Calculated properties

formula, method, interfacial energy γ [J/m²]
α-FeSi₂/BP(001), r2SCAN, 2.41